According to DFT (r2SCAN), Ag₃CsK₂Sb₂ in R3̄m, rhombohedral (at the lattice parameters of RbK₂Ag₃Sb₂) has a calculated bandgap energy of 1.32 eV.